formula  system  functional  remark  most stable defect charge state with the Fermi energy at the valence-band maximum of Al0.25Ga0.75N [e]  stable charge state for the Fermi level at the Al0.25Ga0.75N conduction band minimum [e]
N dangling bond backed by two Si and one Ga, with the N replaced by Se, near the Si3N4/polar Al0.25Ga0.75N interfaces  1.3 Å into amorphous Si3N4 from interface 1 (metal-polar Al0.25Ga0.75N(0001)/Si3N4)  TASK  one site in one model; shallow levels aren't counted; the defect moves or rebonds away from this site  2  0.00
near-interface V_O, SiO2 on the polar faces of Al0.25Ga0.75N  interface 1, a-SiO2 on the metal face of Al0.25Ga0.75N(0001), 3.6 Å into the SiO2, site coordinated by 2 Si  r2SCAN meta-GGA  one site in one model; shallow levels aren't counted  2  0.00
nitrogen-vacancy–hydrogen complex near the interface of Al2O3-capped Al0.25Ga0.75N(0001)  at a depth of 1.5 Å in Al0.25Ga0.75N, measured from interface 1 between its Ga face (0001) and Al2O3  HSE06 hybrid DFT  one site in one model; shallow levels aren't counted; the passivant doesn't stay bonded at the defect; includes a wider rearrangement of the stack; its depth differs with its charge  4  0.00